When β-HgB₄O₇ (temperature: 300, mass of: Hg, mass: 118.7) is calculated with Boltzmann equation in r2SCAN, with Hg's mass set to 118.7, the wave-like tunneling fraction of the lattice thermal conductivity at 300 K from the Boltzmann transport equation in r2SCAN with the mass of one element altered is 7.33 %, the four-phonon contribution to the total scattering rate of heat-carrying phonons at 300 K with one element's mass modified (BTE, r2SCAN) is 7.6 %, the Λ_50 at 300 K (phonon BTE, r2SCAN, mass of one element changed) is 6.2 nm, the BTE-calculated LTC along the a axis at 300 K using r2SCAN with one element assigned a different mass is 3.91 W/m-K, the phonon thermal conductivity along the b axis at T = 300 K from r²SCAN Boltzmann transport calculations with the mass of one atomic species modified is 8.27 W/m-K and the phonon thermal conductivity in the c direction at 300 K from the BTE with r2SCAN force constants and one element assigned a different mass is 7.27 W/m-K.
When orthorhombic Li₂PtO₂ (Immm) (temperature: 300, mass of: Li, mass: 39.1) is calculated with Boltzmann equation in r2SCAN, with Li's mass set to 39.1, the wave-like tunneling fraction of the lattice thermal conductivity at 300 K from the Boltzmann transport equation in r2SCAN with the mass of one element altered is 2.66 %, the four-phonon contribution to the total scattering rate of heat-carrying phonons at 300 K with one element's mass modified (BTE, r2SCAN) is 22.1 %, the Λ_50 at 300 K (phonon BTE, r2SCAN, mass of one element changed) is 15.4 nm, the BTE-calculated LTC along the a axis at 300 K using r2SCAN with one element assigned a different mass is 13.53 W/m-K, the phonon thermal conductivity along the b axis at T = 300 K from r²SCAN Boltzmann transport calculations with the mass of one atomic species modified is 6.60 W/m-K and the phonon thermal conductivity in the c direction at 300 K from the BTE with r2SCAN force constants and one element assigned a different mass is 5.55 W/m-K.
We ran Boltzmann equation in r2SCAN, with Li's mass set to 23 on β-LiGaO₂ (temperature: 300, mass of: Li, mass: 23.0) and found that its wave-like tunneling fraction of the lattice thermal conductivity at 300 K from the Boltzmann transport equation in r2SCAN with the mass of one element altered is 2.01 %, its four-phonon contribution to the total scattering rate of heat-carrying phonons at 300 K with one element's mass modified (BTE, r2SCAN) is 4.5 %, its Λ_50 at 300 K (phonon BTE, r2SCAN, mass of one element changed) is 70.8 nm, its BTE-calculated LTC along the a axis at 300 K using r2SCAN with one element assigned a different mass is 16.28 W/m-K, its phonon thermal conductivity along the b axis at T = 300 K from r²SCAN Boltzmann transport calculations with the mass of one atomic species modified is 14.94 W/m-K and its phonon thermal conductivity in the c direction at 300 K from the BTE with r2SCAN force constants and one element assigned a different mass is 17.84 W/m-K.
We ran Boltzmann equation in r2SCAN, with Al's mass set to 142.4 on triclinic Sr₃Al₃N₅ (P1̄) (temperature: 300, mass of: Al, mass: 142.4) and found that its wave-like tunneling fraction of the lattice thermal conductivity at 300 K from the Boltzmann transport equation in r2SCAN with the mass of one element altered is 5.40 %, its four-phonon contribution to the total scattering rate of heat-carrying phonons at 300 K with one element's mass modified (BTE, r2SCAN) is 5.1 %, its Λ_50 at 300 K (phonon BTE, r2SCAN, mass of one element changed) is 84.0 nm, its BTE-calculated LTC along the a axis at 300 K using r2SCAN with one element assigned a different mass is 6.16 W/m-K, its phonon thermal conductivity along the b axis at T = 300 K from r²SCAN Boltzmann transport calculations with the mass of one atomic species modified is 5.10 W/m-K and its phonon thermal conductivity in the c direction at 300 K from the BTE with r2SCAN force constants and one element assigned a different mass is 6.18 W/m-K.
We ran Boltzmann equation in r2SCAN, with O's mass set to 79 on tetragonal Zn₅OSe₄ (I4̄m2) (temperature: 300, mass of: O, mass: 79.0) and found that its wave-like tunneling fraction of the lattice thermal conductivity at 300 K from the Boltzmann transport equation in r2SCAN with the mass of one element altered is 6.43 %, its four-phonon contribution to the total scattering rate of heat-carrying phonons at 300 K with one element's mass modified (BTE, r2SCAN) is 13.0 %, its Λ_50 at 300 K (phonon BTE, r2SCAN, mass of one element changed) is 46.8 nm, its BTE-calculated LTC along the a axis at 300 K using r2SCAN with one element assigned a different mass is 4.95 W/m-K, its phonon thermal conductivity along the b axis at T = 300 K from r²SCAN Boltzmann transport calculations with the mass of one atomic species modified is 4.95 W/m-K and its phonon thermal conductivity in the c direction at 300 K from the BTE with r2SCAN force constants and one element assigned a different mass is 3.70 W/m-K.
We ran Boltzmann equation in r2SCAN, with O's mass set to 49.6 on tetragonal SrAu₂O₄ (I4₁/a) (temperature: 300, mass of: O, mass: 49.6) and found that its wave-like tunneling fraction of the lattice thermal conductivity at 300 K from the Boltzmann transport equation in r2SCAN with the mass of one element altered is 2.84 %, its four-phonon contribution to the total scattering rate of heat-carrying phonons at 300 K with one element's mass modified (BTE, r2SCAN) is 3.9 %, its Λ_50 at 300 K (phonon BTE, r2SCAN, mass of one element changed) is 50.5 nm, its BTE-calculated LTC along the a axis at 300 K using r2SCAN with one element assigned a different mass is 7.88 W/m-K, its phonon thermal conductivity along the b axis at T = 300 K from r²SCAN Boltzmann transport calculations with the mass of one atomic species modified is 7.88 W/m-K and its phonon thermal conductivity in the c direction at 300 K from the BTE with r2SCAN force constants and one element assigned a different mass is 9.34 W/m-K.
We ran Boltzmann equation in r2SCAN+rVV10, with Al's mass set to 112.4 on defect chalcopyrite CdAl₂Te₄ (temperature: 300, mass of: Al, mass: 112.4) and found that its wave-like tunneling fraction of the lattice thermal conductivity at 300 K from the Boltzmann transport equation in r2SCAN with the mass of one element altered is 1.00 %, its four-phonon contribution to the total scattering rate of heat-carrying phonons at 300 K with one element's mass modified (BTE, r2SCAN) is 11.0 %, its Λ_50 at 300 K (phonon BTE, r2SCAN, mass of one element changed) is 83.9 nm, its BTE-calculated LTC along the a axis at 300 K using r2SCAN with one element assigned a different mass is 3.40 W/m-K, its phonon thermal conductivity along the b axis at T = 300 K from r²SCAN Boltzmann transport calculations with the mass of one atomic species modified is 3.40 W/m-K and its phonon thermal conductivity in the c direction at 300 K from the BTE with r2SCAN force constants and one element assigned a different mass is 4.15 W/m-K.
When trigonal Sc₂UO₆ (P3̄1m) (temperature: 300, mass of: U, mass: 53.9) is calculated with Boltzmann equation in r2SCAN, with U's mass set to 53.9, the wave-like tunneling fraction of the lattice thermal conductivity at 300 K from the Boltzmann transport equation in r2SCAN with the mass of one element altered is 4.90 %, the four-phonon contribution to the total scattering rate of heat-carrying phonons at 300 K with one element's mass modified (BTE, r2SCAN) is 4.7 %, the Λ_50 at 300 K (phonon BTE, r2SCAN, mass of one element changed) is 26.3 nm, the BTE-calculated LTC along the a axis at 300 K using r2SCAN with one element assigned a different mass is 12.27 W/m-K, the phonon thermal conductivity along the b axis at T = 300 K from r²SCAN Boltzmann transport calculations with the mass of one atomic species modified is 12.27 W/m-K and the phonon thermal conductivity in the c direction at 300 K from the BTE with r2SCAN force constants and one element assigned a different mass is 12.92 W/m-K.
We ran Boltzmann equation in r2SCAN, with Ag's mass set to 4 on Ag2Ta4O11 (R-3c) (temperature: 300, grain: 20, mass of: Ag, mass: 4.0) and found that its wave-like tunneling fraction of the lattice thermal conductivity at 300 K from the Boltzmann transport equation in r2SCAN with the mass of one element altered is 46.95 %, its four-phonon contribution to the total scattering rate of heat-carrying phonons at 300 K with one element's mass modified (BTE, r2SCAN) is 20.3 %, its Λ_50 at 300 K (phonon BTE, r2SCAN, mass of one element changed) is 3.5 nm, its BTE-calculated LTC along the a axis at 300 K using r2SCAN with one element assigned a different mass is 1.40 W/m-K, its phonon thermal conductivity along the b axis at T = 300 K from r²SCAN Boltzmann transport calculations with the mass of one atomic species modified is 1.40 W/m-K and its phonon thermal conductivity in the c direction at 300 K from the BTE with r2SCAN force constants and one element assigned a different mass is 2.27 W/m-K.
We ran Boltzmann equation in r2SCAN, with Sr's mass set to 40.1 on Sr3BiN (Pm-3m) (temperature: 300, grain: 50, mass of: Sr, mass: 40.1) and found that its wave-like tunneling fraction of the lattice thermal conductivity at 300 K from the Boltzmann transport equation in r2SCAN with the mass of one element altered is 8.38 %, its four-phonon contribution to the total scattering rate of heat-carrying phonons at 300 K with one element's mass modified (BTE, r2SCAN) is 12.0 %, its Λ_50 at 300 K (phonon BTE, r2SCAN, mass of one element changed) is 4.9 nm, its BTE-calculated LTC along the a axis at 300 K using r2SCAN with one element assigned a different mass is 3.36 W/m-K, its phonon thermal conductivity along the b axis at T = 300 K from r²SCAN Boltzmann transport calculations with the mass of one atomic species modified is 3.36 W/m-K and its phonon thermal conductivity in the c direction at 300 K from the BTE with r2SCAN force constants and one element assigned a different mass is 3.36 W/m-K.
We ran Boltzmann equation in r2SCAN+rVV10, with Ho's mass set to 91.2 on Ho2O2S (P-3m1) (temperature: 300, mass of: Ho, mass: 91.2) and found that its wave-like tunneling fraction of the lattice thermal conductivity at 300 K from the Boltzmann transport equation in r2SCAN with the mass of one element altered is 0.60 %, its four-phonon contribution to the total scattering rate of heat-carrying phonons at 300 K with one element's mass modified (BTE, r2SCAN) is 3.1 %, its Λ_50 at 300 K (phonon BTE, r2SCAN, mass of one element changed) is 73.7 nm, its BTE-calculated LTC along the a axis at 300 K using r2SCAN with one element assigned a different mass is 21.22 W/m-K, its phonon thermal conductivity along the b axis at T = 300 K from r²SCAN Boltzmann transport calculations with the mass of one atomic species modified is 21.22 W/m-K and its phonon thermal conductivity in the c direction at 300 K from the BTE with r2SCAN force constants and one element assigned a different mass is 14.81 W/m-K.
We ran Boltzmann equation in r2SCAN, with Ba's mass set to 226 on monoclinic BaTi₂O₅ (C2) (temperature: 300, mass of: Ba, mass: 226.0) and found that its wave-like tunneling fraction of the lattice thermal conductivity at 300 K from the Boltzmann transport equation in r2SCAN with the mass of one element altered is 25.94 %, its four-phonon contribution to the total scattering rate of heat-carrying phonons at 300 K with one element's mass modified (BTE, r2SCAN) is 8.2 %, its Λ_50 at 300 K (phonon BTE, r2SCAN, mass of one element changed) is 39.4 nm, its BTE-calculated LTC along the a axis at 300 K using r2SCAN with one element assigned a different mass is 2.61 W/m-K, its phonon thermal conductivity along the b axis at T = 300 K from r²SCAN Boltzmann transport calculations with the mass of one atomic species modified is 3.03 W/m-K and its phonon thermal conductivity in the c direction at 300 K from the BTE with r2SCAN force constants and one element assigned a different mass is 2.32 W/m-K.
When ilmenite-type MgSnO3 (R-3) (temperature: 300, grain: 20, mass of: Mg, mass: 40.1) is calculated with Boltzmann equation in r2SCAN, with Mg's mass set to 40.1, the wave-like tunneling fraction of the lattice thermal conductivity at 300 K from the Boltzmann transport equation in r2SCAN with the mass of one element altered is 2.00 %, the four-phonon contribution to the total scattering rate of heat-carrying phonons at 300 K with one element's mass modified (BTE, r2SCAN) is 4.0 %, the Λ_50 at 300 K (phonon BTE, r2SCAN, mass of one element changed) is 99.9 nm, the BTE-calculated LTC along the a axis at 300 K using r2SCAN with one element assigned a different mass is 13.26 W/m-K, the phonon thermal conductivity along the b axis at T = 300 K from r²SCAN Boltzmann transport calculations with the mass of one atomic species modified is 13.26 W/m-K and the phonon thermal conductivity in the c direction at 300 K from the BTE with r2SCAN force constants and one element assigned a different mass is 12.40 W/m-K.
We ran Boltzmann equation in r2SCAN, with O's mass set to 108 on orthorhombic Ag₂O₃ (Fdd2) (temperature: 300, mass of: O, mass: 108.0) and found that its wave-like tunneling fraction of the lattice thermal conductivity at 300 K from the Boltzmann transport equation in r2SCAN with the mass of one element altered is 2.51 %, its four-phonon contribution to the total scattering rate of heat-carrying phonons at 300 K with one element's mass modified (BTE, r2SCAN) is 4.8 %, its Λ_50 at 300 K (phonon BTE, r2SCAN, mass of one element changed) is 74.3 nm, its BTE-calculated LTC along the a axis at 300 K using r2SCAN with one element assigned a different mass is 9.85 W/m-K, its phonon thermal conductivity along the b axis at T = 300 K from r²SCAN Boltzmann transport calculations with the mass of one atomic species modified is 9.32 W/m-K and its phonon thermal conductivity in the c direction at 300 K from the BTE with r2SCAN force constants and one element assigned a different mass is 5.14 W/m-K.
When MgZnTeSe (P3m1) (temperature: 300, mass of: Se, mass: 32.1) is calculated with Boltzmann equation in r2SCAN, with Se's mass set to 32.1, the wave-like tunneling fraction of the lattice thermal conductivity at 300 K from the Boltzmann transport equation in r2SCAN with the mass of one element altered is 0.41 %, the four-phonon contribution to the total scattering rate of heat-carrying phonons at 300 K with one element's mass modified (BTE, r2SCAN) is 15.4 %, the Λ_50 at 300 K (phonon BTE, r2SCAN, mass of one element changed) is 130.0 nm, the BTE-calculated LTC along the a axis at 300 K using r2SCAN with one element assigned a different mass is 15.55 W/m-K, the phonon thermal conductivity along the b axis at T = 300 K from r²SCAN Boltzmann transport calculations with the mass of one atomic species modified is 15.55 W/m-K and the phonon thermal conductivity in the c direction at 300 K from the BTE with r2SCAN force constants and one element assigned a different mass is 10.29 W/m-K.
When orthorhombic CaTi₂O₅ (Pmmn) (temperature: 300, mass of: Ca, mass: 207.2) is calculated with Boltzmann equation in r2SCAN, with Ca's mass set to 207.2, the wave-like tunneling fraction of the lattice thermal conductivity at 300 K from the Boltzmann transport equation in r2SCAN with the mass of one element altered is 8.10 %, the four-phonon contribution to the total scattering rate of heat-carrying phonons at 300 K with one element's mass modified (BTE, r2SCAN) is 6.6 %, the Λ_50 at 300 K (phonon BTE, r2SCAN, mass of one element changed) is 19.2 nm, the BTE-calculated LTC along the a axis at 300 K using r2SCAN with one element assigned a different mass is 6.23 W/m-K, the phonon thermal conductivity along the b axis at T = 300 K from r²SCAN Boltzmann transport calculations with the mass of one atomic species modified is 3.53 W/m-K and the phonon thermal conductivity in the c direction at 300 K from the BTE with r2SCAN force constants and one element assigned a different mass is 3.64 W/m-K.
We ran Boltzmann equation in r2SCAN, with K's mass set to 85.5 on rhombohedral KLaTe₂ (R3̄m) (temperature: 300, mass of: K, mass: 85.5) and found that its wave-like tunneling fraction of the lattice thermal conductivity at 300 K from the Boltzmann transport equation in r2SCAN with the mass of one element altered is 2.74 %, its four-phonon contribution to the total scattering rate of heat-carrying phonons at 300 K with one element's mass modified (BTE, r2SCAN) is 15.6 %, its Λ_50 at 300 K (phonon BTE, r2SCAN, mass of one element changed) is 16.3 nm, its BTE-calculated LTC along the a axis at 300 K using r2SCAN with one element assigned a different mass is 2.58 W/m-K, its phonon thermal conductivity along the b axis at T = 300 K from r²SCAN Boltzmann transport calculations with the mass of one atomic species modified is 2.58 W/m-K and its phonon thermal conductivity in the c direction at 300 K from the BTE with r2SCAN force constants and one element assigned a different mass is 1.32 W/m-K.
When trigonal TlPt₂Se₃ (P3̄m1) (temperature: 300, mass of: Tl, mass: 300.0) is calculated with Boltzmann equation in r2SCAN, with Tl's mass set to 300, the wave-like tunneling fraction of the lattice thermal conductivity at 300 K from the Boltzmann transport equation in r2SCAN with the mass of one element altered is 5.18 %, the four-phonon contribution to the total scattering rate of heat-carrying phonons at 300 K with one element's mass modified (BTE, r2SCAN) is 12.1 %, the Λ_50 at 300 K (phonon BTE, r2SCAN, mass of one element changed) is 28.2 nm, the BTE-calculated LTC along the a axis at 300 K using r2SCAN with one element assigned a different mass is 3.27 W/m-K, the phonon thermal conductivity along the b axis at T = 300 K from r²SCAN Boltzmann transport calculations with the mass of one atomic species modified is 3.27 W/m-K and the phonon thermal conductivity in the c direction at 300 K from the BTE with r2SCAN force constants and one element assigned a different mass is 0.37 W/m-K.
We ran Boltzmann equation in r2SCAN+rVV10, with S's mass set to 74.9 on tetragonal HgGa₄As₄S (I4̄) (temperature: 300, grain: 20, mass of: S, mass: 74.9) and found that its wave-like tunneling fraction of the lattice thermal conductivity at 300 K from the Boltzmann transport equation in r2SCAN with the mass of one element altered is 3.49 %, its four-phonon contribution to the total scattering rate of heat-carrying phonons at 300 K with one element's mass modified (BTE, r2SCAN) is 13.9 %, its Λ_50 at 300 K (phonon BTE, r2SCAN, mass of one element changed) is 104.0 nm, its BTE-calculated LTC along the a axis at 300 K using r2SCAN with one element assigned a different mass is 3.66 W/m-K, its phonon thermal conductivity along the b axis at T = 300 K from r²SCAN Boltzmann transport calculations with the mass of one atomic species modified is 3.66 W/m-K and its phonon thermal conductivity in the c direction at 300 K from the BTE with r2SCAN force constants and one element assigned a different mass is 3.97 W/m-K.
When Y3ScO6 (R-3) (temperature: 300, mass of: Y, mass: 164.9) is calculated with Boltzmann equation in r2SCAN, with Y's mass set to 164.9, the wave-like tunneling fraction of the lattice thermal conductivity at 300 K from the Boltzmann transport equation in r2SCAN with the mass of one element altered is 3.23 %, the four-phonon contribution to the total scattering rate of heat-carrying phonons at 300 K with one element's mass modified (BTE, r2SCAN) is 2.2 %, the Λ_50 at 300 K (phonon BTE, r2SCAN, mass of one element changed) is 133.5 nm, the BTE-calculated LTC along the a axis at 300 K using r2SCAN with one element assigned a different mass is 11.91 W/m-K, the phonon thermal conductivity along the b axis at T = 300 K from r²SCAN Boltzmann transport calculations with the mass of one atomic species modified is 11.91 W/m-K and the phonon thermal conductivity in the c direction at 300 K from the BTE with r2SCAN force constants and one element assigned a different mass is 10.38 W/m-K.
We ran Boltzmann equation in r2SCAN+rVV10, with As's mass set to 31 on monoclinic Cd₂Sn₂AsP₃ (C2) (temperature: 300, mass of: As, mass: 31.0) and found that its wave-like tunneling fraction of the lattice thermal conductivity at 300 K from the Boltzmann transport equation in r2SCAN with the mass of one element altered is 0.44 %, its four-phonon contribution to the total scattering rate of heat-carrying phonons at 300 K with one element's mass modified (BTE, r2SCAN) is 20.2 %, its Λ_50 at 300 K (phonon BTE, r2SCAN, mass of one element changed) is 260.7 nm, its BTE-calculated LTC along the a axis at 300 K using r2SCAN with one element assigned a different mass is 13.72 W/m-K, its phonon thermal conductivity along the b axis at T = 300 K from r²SCAN Boltzmann transport calculations with the mass of one atomic species modified is 12.44 W/m-K and its phonon thermal conductivity in the c direction at 300 K from the BTE with r2SCAN force constants and one element assigned a different mass is 13.41 W/m-K.
We ran Boltzmann equation in r2SCAN, with Na's mass set to 6.9 on tetragonal NaSmMo₂O₈ (I4̄) (temperature: 300, mass of: Na, mass: 6.9) and found that its wave-like tunneling fraction of the lattice thermal conductivity at 300 K from the Boltzmann transport equation in r2SCAN with the mass of one element altered is 10.97 %, its four-phonon contribution to the total scattering rate of heat-carrying phonons at 300 K with one element's mass modified (BTE, r2SCAN) is 5.6 %, its Λ_50 at 300 K (phonon BTE, r2SCAN, mass of one element changed) is 19.2 nm, its BTE-calculated LTC along the a axis at 300 K using r2SCAN with one element assigned a different mass is 3.17 W/m-K, its phonon thermal conductivity along the b axis at T = 300 K from r²SCAN Boltzmann transport calculations with the mass of one atomic species modified is 3.17 W/m-K and its phonon thermal conductivity in the c direction at 300 K from the BTE with r2SCAN force constants and one element assigned a different mass is 2.59 W/m-K.
When cubic CsVN₂ (Fd3̄m) (temperature: 300, mass of: Cs, mass: 300.0) is calculated with Boltzmann equation in r2SCAN, with Cs's mass set to 300, the wave-like tunneling fraction of the lattice thermal conductivity at 300 K from the Boltzmann transport equation in r2SCAN with the mass of one element altered is 15.00 %, the four-phonon contribution to the total scattering rate of heat-carrying phonons at 300 K with one element's mass modified (BTE, r2SCAN) is 18.0 %, the Λ_50 at 300 K (phonon BTE, r2SCAN, mass of one element changed) is 6.1 nm, the BTE-calculated LTC along the a axis at 300 K using r2SCAN with one element assigned a different mass is 8.35 W/m-K, the phonon thermal conductivity along the b axis at T = 300 K from r²SCAN Boltzmann transport calculations with the mass of one atomic species modified is 8.35 W/m-K and the phonon thermal conductivity in the c direction at 300 K from the BTE with r2SCAN force constants and one element assigned a different mass is 8.35 W/m-K.
We ran Boltzmann equation in r2SCAN, with Sn's mass set to 178.5 on triclinic Hf₃SnO₈ (P1) (temperature: 300, mass of: Sn, mass: 178.5) and found that its wave-like tunneling fraction of the lattice thermal conductivity at 300 K from the Boltzmann transport equation in r2SCAN with the mass of one element altered is 4.62 %, its four-phonon contribution to the total scattering rate of heat-carrying phonons at 300 K with one element's mass modified (BTE, r2SCAN) is 4.0 %, its Λ_50 at 300 K (phonon BTE, r2SCAN, mass of one element changed) is 40.2 nm, its BTE-calculated LTC along the a axis at 300 K using r2SCAN with one element assigned a different mass is 7.66 W/m-K, its phonon thermal conductivity along the b axis at T = 300 K from r²SCAN Boltzmann transport calculations with the mass of one atomic species modified is 7.42 W/m-K and its phonon thermal conductivity in the c direction at 300 K from the BTE with r2SCAN force constants and one element assigned a different mass is 6.08 W/m-K.
When monoclinic MgBe₂Se₃ (Cc) (temperature: 300, mass of: Mg, mass: 9.0) is calculated with Boltzmann equation in r2SCAN+rVV10, with Mg's mass set to 9, the wave-like tunneling fraction of the lattice thermal conductivity at 300 K from the Boltzmann transport equation in r2SCAN with the mass of one element altered is 1.00 %, the four-phonon contribution to the total scattering rate of heat-carrying phonons at 300 K with one element's mass modified (BTE, r2SCAN) is 6.0 %, the Λ_50 at 300 K (phonon BTE, r2SCAN, mass of one element changed) is 123.3 nm, the BTE-calculated LTC along the a axis at 300 K using r2SCAN with one element assigned a different mass is 23.59 W/m-K, the phonon thermal conductivity along the b axis at T = 300 K from r²SCAN Boltzmann transport calculations with the mass of one atomic species modified is 21.93 W/m-K and the phonon thermal conductivity in the c direction at 300 K from the BTE with r2SCAN force constants and one element assigned a different mass is 22.67 W/m-K.
We ran Boltzmann equation in r2SCAN+rVV10, with Be's mass set to 65.4 on MgCdBe2Se4 (I-42m) (temperature: 300, mass of: Be, mass: 65.4) and found that its wave-like tunneling fraction of the lattice thermal conductivity at 300 K from the Boltzmann transport equation in r2SCAN with the mass of one element altered is 1.55 %, its four-phonon contribution to the total scattering rate of heat-carrying phonons at 300 K with one element's mass modified (BTE, r2SCAN) is 10.7 %, its Λ_50 at 300 K (phonon BTE, r2SCAN, mass of one element changed) is 72.3 nm, its BTE-calculated LTC along the a axis at 300 K using r2SCAN with one element assigned a different mass is 8.60 W/m-K, its phonon thermal conductivity along the b axis at T = 300 K from r²SCAN Boltzmann transport calculations with the mass of one atomic species modified is 8.60 W/m-K and its phonon thermal conductivity in the c direction at 300 K from the BTE with r2SCAN force constants and one element assigned a different mass is 6.58 W/m-K.
We ran Boltzmann equation in r2SCAN, with Zn's mass set to 209 on ZnSc2Se4 (Fd-3m) (temperature: 300, mass of: Zn, mass: 209.0) and found that its wave-like tunneling fraction of the lattice thermal conductivity at 300 K from the Boltzmann transport equation in r2SCAN with the mass of one element altered is 4.54 %, its four-phonon contribution to the total scattering rate of heat-carrying phonons at 300 K with one element's mass modified (BTE, r2SCAN) is 7.4 %, its Λ_50 at 300 K (phonon BTE, r2SCAN, mass of one element changed) is 110.7 nm, its BTE-calculated LTC along the a axis at 300 K using r2SCAN with one element assigned a different mass is 4.93 W/m-K, its phonon thermal conductivity along the b axis at T = 300 K from r²SCAN Boltzmann transport calculations with the mass of one atomic species modified is 4.93 W/m-K and its phonon thermal conductivity in the c direction at 300 K from the BTE with r2SCAN force constants and one element assigned a different mass is 4.93 W/m-K.
We ran Boltzmann equation in r2SCAN, with Mg's mass set to 200.6 on cubic Y₂MgSe₄ (Fd3̄m) (temperature: 300, mass of: Mg, mass: 200.6) and found that its wave-like tunneling fraction of the lattice thermal conductivity at 300 K from the Boltzmann transport equation in r2SCAN with the mass of one element altered is 4.34 %, its four-phonon contribution to the total scattering rate of heat-carrying phonons at 300 K with one element's mass modified (BTE, r2SCAN) is 8.1 %, its Λ_50 at 300 K (phonon BTE, r2SCAN, mass of one element changed) is 121.2 nm, its BTE-calculated LTC along the a axis at 300 K using r2SCAN with one element assigned a different mass is 4.19 W/m-K, its phonon thermal conductivity along the b axis at T = 300 K from r²SCAN Boltzmann transport calculations with the mass of one atomic species modified is 4.19 W/m-K and its phonon thermal conductivity in the c direction at 300 K from the BTE with r2SCAN force constants and one element assigned a different mass is 4.19 W/m-K.
We ran Boltzmann equation in r2SCAN+rVV10, with Mg's mass set to 112.4 on tetragonal ordered Mg₀.₈Cd₀.₂Se (I4̄) (temperature: 300, mass of: Mg, mass: 112.4) and found that its wave-like tunneling fraction of the lattice thermal conductivity at 300 K from the Boltzmann transport equation in r2SCAN with the mass of one element altered is 1.65 %, its four-phonon contribution to the total scattering rate of heat-carrying phonons at 300 K with one element's mass modified (BTE, r2SCAN) is 17.5 %, its Λ_50 at 300 K (phonon BTE, r2SCAN, mass of one element changed) is 191.6 nm, its BTE-calculated LTC along the a axis at 300 K using r2SCAN with one element assigned a different mass is 10.48 W/m-K, its phonon thermal conductivity along the b axis at T = 300 K from r²SCAN Boltzmann transport calculations with the mass of one atomic species modified is 10.48 W/m-K and its phonon thermal conductivity in the c direction at 300 K from the BTE with r2SCAN force constants and one element assigned a different mass is 9.40 W/m-K.
We ran Boltzmann equation in r2SCAN, with Ag's mass set to 300 on tetragonal Ca₂LaAgF₈ (I4/mmm) (temperature: 300, mass of: Ag, mass: 300.0) and found that its wave-like tunneling fraction of the lattice thermal conductivity at 300 K from the Boltzmann transport equation in r2SCAN with the mass of one element altered is 20.92 %, its four-phonon contribution to the total scattering rate of heat-carrying phonons at 300 K with one element's mass modified (BTE, r2SCAN) is 12.9 %, its Λ_50 at 300 K (phonon BTE, r2SCAN, mass of one element changed) is 9.4 nm, its BTE-calculated LTC along the a axis at 300 K using r2SCAN with one element assigned a different mass is 2.24 W/m-K, its phonon thermal conductivity along the b axis at T = 300 K from r²SCAN Boltzmann transport calculations with the mass of one atomic species modified is 2.24 W/m-K and its phonon thermal conductivity in the c direction at 300 K from the BTE with r2SCAN force constants and one element assigned a different mass is 2.19 W/m-K.
When orthorhombic CuMgInTe₃ (C222₁) (temperature: 300, mass of: Mg, mass: 89.0) is calculated with Boltzmann equation in r2SCAN, with Mg's mass set to 89, the wave-like tunneling fraction of the lattice thermal conductivity at 300 K from the Boltzmann transport equation in r2SCAN with the mass of one element altered is 2.48 %, the four-phonon contribution to the total scattering rate of heat-carrying phonons at 300 K with one element's mass modified (BTE, r2SCAN) is 16.2 %, the Λ_50 at 300 K (phonon BTE, r2SCAN, mass of one element changed) is 134.9 nm, the BTE-calculated LTC along the a axis at 300 K using r2SCAN with one element assigned a different mass is 5.16 W/m-K, the phonon thermal conductivity along the b axis at T = 300 K from r²SCAN Boltzmann transport calculations with the mass of one atomic species modified is 6.29 W/m-K and the phonon thermal conductivity in the c direction at 300 K from the BTE with r2SCAN force constants and one element assigned a different mass is 6.53 W/m-K.
We ran Boltzmann equation in r2SCAN, with Cu's mass set to 107.9 on monoclinic Cu₂Ga₂Se₃S (C2) (temperature: 300, mass of: Cu, mass: 107.9) and found that its wave-like tunneling fraction of the lattice thermal conductivity at 300 K from the Boltzmann transport equation in r2SCAN with the mass of one element altered is 1.76 %, its four-phonon contribution to the total scattering rate of heat-carrying phonons at 300 K with one element's mass modified (BTE, r2SCAN) is 11.1 %, its Λ_50 at 300 K (phonon BTE, r2SCAN, mass of one element changed) is 197.4 nm, its BTE-calculated LTC along the a axis at 300 K using r2SCAN with one element assigned a different mass is 4.95 W/m-K, its phonon thermal conductivity along the b axis at T = 300 K from r²SCAN Boltzmann transport calculations with the mass of one atomic species modified is 4.59 W/m-K and its phonon thermal conductivity in the c direction at 300 K from the BTE with r2SCAN force constants and one element assigned a different mass is 4.59 W/m-K.